Calculated properties

Crystal, Symmetry, System, Functional, Remark, Result
Hf4C3O, Cmmm, "(110) surface, ending in half a plane of CO over 2 Hf", r2SCAN, -, outward displacement of the outermost C atoms relative to the slab centre -0.26 angstrom; outward displacement of the outermost O atoms relative to the slab centre -0.34 angstrom
N3WY, P2_1/m, nitrogen self-interstitial, r²SCAN with HSE06 band edges, further charges may be stable, no. of unpaired e⁻ (charge +3) 0.00; no. of unpaired e⁻ (charge 0) 1; no. of unpaired e⁻ (charge -1) 0.00; no. of unpaired e⁻ (charge -3) 0.00
wurtzite ZnO, P63mc, Cu on Zn's site next to interstitial H, HSE06, -, binding energy Eb for EF at the VBM (isolated defects minus complex) 0.26 eV; binding energy Eb for EF at midgap (isolated defects minus complex) 0.46 eV; binding energy Eb for EF at the CBM (isolated defects minus complex) 1.29 eV; binding energy Eb for neutral pair from neutral constituents (isolated defects minus complex) 1.29 eV
(100)-oriented Gd2O11Ti4 surface, C2/c, "outermost layer O, subsurface Gd, from the bulk band edges", r2SCAN, -, electron affinity 3.4 eV